Calculated properties

Calculations on an intermediate of the gas-phase ligand exchange TiCpCl3 + Al(CH3)3 → Ti(CH3)Cl3 + Al(CH3)2Cp (singlet, with both the old and the new bonds) with ωB97X-D3(BJ) yield a d(Ti–C) for the bond broken by the reaction of 2.65 Å, a Mayer bond index of the Ti-C bond that the reaction cleaves of 0.55, a d(Al–C) for the bond broken by the reaction of 2.02 Å, a Mayer bond index of the Al-C bond that the reaction cleaves of 0.67, a d(Ti–C) for the bond formed by the reaction of 2.34 Å and a MBO of the Ti–C bond that forms in the reaction of 0.59.